Calculated properties

S substituting for Si at the coincidence interface of Si-terminated NiSi2(111) with Ti-terminated TiN(111), solute at its lowest-energy site, one per 0.88 nm², with TiN strained -2.8% and -2.8% to fit a 7:12 surface-cell match at 10.9° rotation
functional: DFT-r2SCAN
remark: an idealized interface, with no sites tried inside the TiN
shortest S-Ni distance from the solute: 2.22 Å
shortest S-Ti distance from the solute: 2.29 Å
shortest S-Si distance from the solute: 2.50 Å
Bader charge of the S solute: -1.18 e
Hirshfeld magnetic moment of the S solute: 0.00 μB
Voronoi volume of the S solute: 14.0 Å³

S substituting for Ni at the coincidence interface of NiAl(110) with bcc Ta(110), most stable site, solute coverage 1 per 0.70 nm², surface-cell ratio 2:3, rotation angle 0°, Ta strain 0.1% and 0.1%
functional: DFT-r2SCAN
remark: an idealized interface, with no sites tried inside the Ta
shortest S-Ni distance from the solute: 2.16 Å
shortest S-Ta distance from the solute: 2.37 Å
shortest S-Al distance from the solute: 2.40 Å
Bader charge of the S solute: -1.73 e
Voronoi volume of the S solute: 13.9 Å³

S substituting for Ni at the Σ3 (111)[1-10] symmetric tilt grain boundary in fluorite NiSi2, most stable site, one solute atom per 0.88 nm²
functional: DFT-r2SCAN
shortest S-Ni distance from the solute: 2.28 Å
shortest S-Si distance from the solute: 2.42 Å
Bader charge of the S solute: -1.02 e
Voronoi volume of the S solute: 17.4 Å³

S substituting for Si at the coincidence interface of Pnma NiSi(010) with two sheets of graphene, most stable site, one solute atom per 1.13 nm², matched at 4:21 surface cells, rotated by 12.6°, graphene strained by 2.4% and 1%
functional: r2SCAN+rVV10
remark: an idealized interface, with no sites tried inside the graphene
shortest S-Ni distance from the solute: 2.17 Å
shortest S-Si distance from the solute: 2.89 Å
Bader charge of the S solute: -0.61 e
Voronoi volume of the S solute: 19.3 Å³

S substituting for Al at the metastable form of the coincidence interface of NiAl(110) with N-terminated wurtzite AlN(000-1), most stable site, one solute atom per 0.93 nm², matched at 8:11 surface cells, rotated by 12.4°, AlN strained by 3.7% and -2.7%
functional: DFT-r2SCAN
remark: an idealized interface, with no sites tried inside the AlN; the clean interface may be only metastable
shortest S-Ni distance from the solute: 2.16 Å
shortest S-Al distance from the solute: 2.47 Å
shortest S-N distance from the solute: 2.97 Å
Bader charge of the S solute: -1.03 e
Voronoi volume of the S solute: 12.2 Å³

S replacing Ni at the (011) twin boundary in NiSi with the MnP structure, most favorable segregation site, 1 solute per 0.66 nm²
functional: DFT-r2SCAN
shortest S-Ni distance from the solute: 2.18 Å
shortest S-Si distance from the solute: 2.19 Å
Bader charge of the S solute: -1.55 e
Voronoi volume of the S solute: 13.4 Å³

S_Ni substitutional defect at the Σ9 (221)[1$\bar{1}$0] symmetric tilt GB in NiAl (CsCl type), most favorable segregation site, 1 solute per 0.74 nm²
functional: DFT-r2SCAN
shortest S-Ni distance from the solute: 2.27 Å
shortest S-Al distance from the solute: 2.39 Å
Voronoi volume of the S solute: 13.5 Å³